DFT results

pristine tungsten (110) substrate, surface W atom (bonded to 10 W, and to Si and Cl of the adsorbate; 0.1 Å above the adsorbate-free surface's top heavy atom; one of 2 alike) beside reacted SiHCl3 (split into Cl2HSi (on W) and Cl (on W)), surface concentration Γ = 0.88 nm⁻² by r2SCAN on r2SCAN+rVV10 geometries (remark: other products may be lower) → ground-state q_Bader(W) 0.14 e, QTAIM charge of W in the presence of the core hole, including the hole's charge -0.47 e, range (max − min) of W 4f7/2 shifts over like atoms in the initial-state approximation 0.21 eV